Calculated properties

Within r²SCAN, LiSbSiO₅ (C2/c, No. 15) is found to have an energy above the convex hull of competing phases of 2 meV/atom. Within r2SCAN+rVV10, WSe₃ (Ama2, No. 40) is found to have a heat of formation of -0.1 eV/atom. Within r2SCAN+U, LiMoO3 (Cc) is found to have a volume of 10 Å³ per atom. Rb₂Se₂ (P6̄2m, No. 189) was studied in HSE06, where its computed min. direct gap equals 2.19 eV. ordered K₀.₅Li₀.₅N₃ (I4/mcm, No. 140) was studied in r²SCAN, where its heat of formation equals -0.2 eV/atom. RbScSe₂ (P6₃/mmc, No. 194) was studied in r2SCAN+rVV10, where its heat of formation equals -1.9 eV/atom. Within r²SCAN, RhPtBe₂ (Fm3̄m, No. 225) is found to have a volume of 11 Å³ per atom. Within r2SCAN+rVV10, NaRhAs (P4/nmm, No. 129) is found to have a net spin moment of 0.0 Bohr magnetons per atom.